{"formula": "C vacancy with added 2 H near the interface of SiO2 on the polar faces of 4H-SiC", "case": "3.8 Å into the 4H-SiC from interface 1, the Si face, (0001), of 4H-SiC against SiO2", "xc": "HSE06 hybrid DFT", "remark": "one site in one model; not checked against measurements", "binding energy (positive if bound) relative to 2 separate atoms of interstitial H 7.0 Å into the 4H-SiC (Fermi level at the VBM of 4H-SiC) [eV]": 1.51, "binding energy (positive if bound) relative to 2 separate atoms of interstitial H 7.0 Å into the 4H-SiC (Fermi level at mid-gap of 4H-SiC) [eV]": 4.68, "binding energy (positive if bound) relative to 2 separate atoms of interstitial H 7.0 Å into the 4H-SiC (Fermi level at the CBM of 4H-SiC) [eV]": 1.85}